formula & symmetry & system & method & remark & result \\
\hline
gaseous (CF3CO)2O & - & name: trifluoroacetic anhydride & r2SCAN-D4//ωB97X-D3(BJ) & this method's mean absolute error is over its lab check's limit & vertical ionisation energy (VIE) 11.10 eV; adiabatic electron affinity (AEA) 1.43 eV \\
amorphous SiO$_2$ surface bearing 4.1 OH groups per nm² & - & reaction [C4H9O3P]H* + Mo(NtBu)2(NMe2)2 → [C4H9O3P]Mo(NtBu)2(NMe2)* + HNMe2 (Mo(NtBu)2(NMe2)2 = bis(tert-butylimido)bis(dimethylamido)molybdenum) at a full inhibitor layer of butylphosphonic acid (bound by BuPO3H2 + OH* → PC4H10O3* + H2O; 3.4 per nm²), less one molecule per cell,, 1.45 nm² supercell & rev-vdW-DF2//r2SCAN+rVV10 & not checked against measurements; a chelated product may be lower; one patch of a glass that a learned potential made; the slab has a lower form & energy of the adsorbed products relative to the separated reactants -1.60 eV; overall reaction energy, separated reactants to separated products -0.38 eV \\
P$_2$Pt$_5$ & C2/c & - & rev-vdW-DF2 & not checked against measurements & enthalpy of formation at 298 K from solid Pt and black phosphorus (harmonic approximation) -0.376 eV/atom \\
a-InGaO (In:Ga = 2:1) & - & O atom (bonded to 3 In; to 3 In and 1 Ga without the defect; 2.51 Å from the defect) at an O vacancy holding two H (charge 0; as two H on metals; the missing O was bonded to 4 In; nearest metals In at 2.1 Å, In at 2.2 Å, In at 2.6 Å, In at 2.6 Å and In at 3.5 Å) & HSE06 on r2SCAN geometries & such values missed their lab check; a learned potential made the glass & ¹⁷O QCC (C_Q) 4.08 MHz \\
amorphous In-Ga-Zn oxide (In:Ga:Zn = 1:1:2) & - & O vacancy holding one H (charge 0; as H on metal; the missing O was bonded to 1 In and 2 Zn; nearest metals Zn at 1.8 Å, Zn at 2.2 Å, Zn at 2.8 Å, In at 3.0 Å and Zn at 3.3 Å) & HSE06 & not checked against measurements; a learned potential made the glass; it may ionize in a larger cell & energy with respect to the mean of the two adjacent charge states (positive means this state is never stable) 0.29 eV \\
(10$\bar{1}$0) surface of fluorinated wurtzite-type ZnO, 11.9 F atoms/nm² & - & ligand transfer F* + BBr3 → Br* + BFBr2, which hands Br to a top Zn atom (originally bonded to 4 F and 1 O), 1.34 nm² surface cell & rev-vdW-DF2//r2SCAN+rVV10 & r2SCAN+rVV10 missed its lab check on barriers; a barrierless path may exist; a higher saddle may lie on the way; much of the barrier may be the way back from a partly reacted state; the barrier may be largely the molecule's release from another site; the surface is metastable, as it has a lower form & activation barrier relative to the adsorbed state 0.49 eV; apparent activation barrier relative to the separated reactants -0.26 eV; reverse reaction barrier with the products still adsorbed 1.86 eV; overall activation energy with desorption included, taken as the largest climb from any state to a later one 0.79 eV \\
CH$_3$CH$_2$CHC adsorbed on the Si-terminated C54 TiSi$_2$(111) surface & - & - & RPBE//rev-vdW-DF2 & the same calculation in rev-vdW-DF2 missed its lab check & formation energy with CH$_4$(g) and H$_2$(g) as reference states 4.56 eV \\
chlorinated ($\bar{1}$11) facet of m-HfO$_2$ carrying 9.2 Cl per square nanometre & - & reaction Hf* + 4 Cl* + 2 pyridine(g) → Hf vacancy + HfCl4(py)2(g) (py = pyridine) at a top Hf atom (originally bonded to 4 O and 3 Cl), 1.31 nm² surface cell & ωB97M-V//r2SCAN+rVV10 & not checked against measurements; includes the strain of a crowded layer; may include a rearrangement of the surface & net reaction energy per atom removed -0.45 eV \\
Mn–Co pair (neutral atoms, isolated) & - & lowest-lying state found, central collision (b = 0), energy in the centre-of-mass frame & scalar-relativistic MP2 & not checked against measurements; less sure, as one determinant describes the pair poorly; far from CCSD(T), as second order isn't enough & turning-point distance for a collision energy of 3 eV 1.315 angstrom \\
gaseous N(OH) & - & name: hydroxonitrogen & B2GP-PLYP-D3(BJ)//ωB97X-D3(BJ) & the singlet is spin-contaminated, so the true gap may differ much & electronic energy of the singlet state with respect to the triplet state 0.44 eV \\
gaseous tetrafluorooxotungsten (WOF4) & - & F atom (bonded to W; one of 4 alike), isolated molecule & r2SCAN on r2SCAN+rVV10 geometries & - & F Bader charge (ground state) -0.60 e; final-state partial charge on F from Bader analysis, including the charge of the core hole 0.07 e \\
aqueous-phase silicon–nitrogen bond hydrolysis assisted by HF in silicon nitride modeled as the Si(NH$_2$)$_2$F-NHSiH$_3$ cluster & - & with 3 extra explicit water molecules and 1 M etchant, via an associative route & PBE0-D3(BJ)/SMD//B3LYP-D4 & this method missed its lab check & ΔG of the reactant complex vs. separated reactants (25 °C) 11.2 kJ mol⁻¹; ΔG of TS1 for Si-O bond formation at 25 °C with respect to the separate reactants 32.4 kJ mol⁻¹; ΔG of the first intermediate (adduct) vs. separated reactants at 25 °C -1.4 kJ mol⁻¹; G$_{rel}$ of the 2nd TS (3 H transfers, T = 25 °C, zero at isolated reactants) 20.1 kJ mol⁻¹; Gibbs free energy change from the separated reactants to the second intermediate, an adduct, at 25 °C -20.5 kJ mol⁻¹; Gibbs free energy of TS3 (2 H transfers) relative to the separated reactants at 25 °C -14.2 kJ mol⁻¹ \\